{"compound": "Zn2Ag4Ge", "space_group": "Cmmm, #65", "method": "OFR2", "remark": "doubtful: it includes the strain energy of another functional's geometry", "E_f [eV atom⁻¹]": 0.08}
{"compound": "Ca5Mg", "space_group": "P-6m2", "method": "optB86b-vdW", "remark": "doubtful: it includes the strain energy of another functional's geometry", "E_f [eV atom⁻¹]": 0.03}
{"compound": "BeCd2Zn5Te8", "space_group": "R3m", "method": "MACE-MPA-0 (machine-learned potential)", "E_f [eV atom⁻¹]": -0.45}
{"compound": "Mg6Te5S", "space_group": "Pm, #6", "method": "r²SCAN", "E_f [eV atom⁻¹]": -1.14}